Task: estimate the r2SCAN result for cubic Y3AlN [Pm-3m].
Answer: energy of formation -1.06 eV/atom

Experiment gives TiP2O7 (cubic, Pa-3) a density of 3.106 g/cm³ (x-ray data).
Q: What does r2SCAN+rVV10 give for tetragonal TiP2O7 [P4bm]?
A: The density is 2.61 g/cm³ and the cohesive energy is 5.78 eV/atom.

Q: What does r2SCAN give for hexagonal Ca3MoN3 [P63/m]?
A: The shear modulus is 27 GPa and the Young's modulus is 70 GPa.

Task: estimate the r2SCAN+DMFT at 600 K with a fixed double counting result for tetragonal Mn2B2H [I41/amd] (double counting: fixed, bands: r2scan, kelvin: 600).
Answer: resistivity's change with a tenth of the assumed scattering rate 11 % and paramagnet's electronic thermal conductivity at 600 K by DMFT 12.8 W/(m K)

Task: estimate the r2SCAN result for tetragonal TaB [I41/amd].
Answer: net moment 0.00 μB/atom

Q: What does r2SCAN give for orthorhombic YSb3Se6 [Pmn21]?
A: The energy of formation is -0.74 eV/atom.

Q: What does strained cells' levels (r2SCAN, without spin-orbit coupling) give for monoclinic Ga2S3 [Cc] (temperature: 300, bands: hse06, carriers: electrons, doping: 19)?
A: The electrons' deformation potential is 4.7 eV.

Q: What does PBEsol give for trigonal Ti2Nb2W3Si4N13 [P3m1] (wavelength: 555, thickness: 200)?
A: The least plasma energy over polarisations is 0.00 eV, the ratio of the second-greatest to the greatest of the three principal plasma energies is 1, the width of the clear window above the lowest plasmon is 0.00 eV, the reflectance at 555 nm is 17 %, the plasmonic quality −ε1/ε2 at 555 nm is 0.00 and the lightness L* is 50.

Task: estimate the r2SCAN+rVV10 result for the (13-41) surface of CsSnH3 [R3m] (remark: perhaps lowered by a distortion).
Answer: surface energy 0.18 J/m2

Q: What does r2SCAN give for the (101) surface of CaV2O6 [Pmn21]?
A: The surface energy is 0.40 J/m2.

Q: What does r2SCAN give for orthorhombic In2AlN3 [Cmc21]?
A: The bulk modulus is 162 GPa.

Q: What does Meep, on r2SCAN give for hexagonal Hf5Ge3B [P63/mcm]?
A: The wire-grid extinction ratio at 365 nm is 34.4 dB and the wire-grid transmittance at 365 nm is 65 %.